Task: estimate the optB88-vdW result for the (100) surface of TaNb₂O₆ (P4₂/mnm) (9.8 Å film).
Answer: electron affinity 4.8 eV

Task: estimate the DFT (LDA) result for the (001) surface of MgBi₂O₆ (P4₂/mnm) (14.7 Å film).
Answer: electron affinity 6.7 eV

Q: What does HISS give for the (001) surface of RhNbO₄ (P2/c) (12.8 Å film)?
A: The electron affinity is 4.8 eV.

Q: What does DFT-HSE06 give for the (010) surface of Sr2GeO4 (Fddd) (7.8 Å film)?
A: The electron affinity is 2.4 eV.

Task: estimate the DFT-PBEsol result for the (11-20) surface of InBiSe₂ (R3m) (4.2 Å film).
Answer: electron affinity 3.4 eV

Task: estimate the r2SCAN+SOC result for the (100) surface of Li2HgHF6 (C2/m) (11.2 Å film).
Answer: electron affinity 7.8 eV

Task: estimate the DFT (LDA) result for the (100) surface of Cs2HgSnTe4 (I-42m) (13.5 Å film).
Answer: electron affinity 4.1 eV

Q: What does DFT-r2SCAN give for a sheet of Ca2PbBr6?
A: The electron affinity is 3.3 eV.

Q: What does r2SCAN+rVV10 give for the (11-20) surface of Na2LiCoH6 (P-3m1) (10.0 Å film)?
A: The electron affinity is 2.7 eV.

Q: What does DFT-r2SCAN give for a (100) film of CuBiO3 (about 10 Å thick (on the ordered crystal's own axes), with P for the outermost Bi) (remark: doubtful: the cell isn't fully relaxed)?
A: The electron affinity is 6.4 eV.

Q: What does HISS give for the (11-20) surface of KPbP (P6₃mc) (8.3 Å film)?
A: The electron affinity is 2.5 eV.

Q: What does DFT-r2SCAN give for the (110) surface of NiTeO₄ (Imma) (4.3 Å film) (remark: not the ground state)?
A: The electron affinity is 5.0 eV.